We ran PET-OMat-S (machine-learned potential) on Ac2 Hg1 Zn1 [Fm3̄m] and found that its formation energy is -0.35 eV atom⁻¹.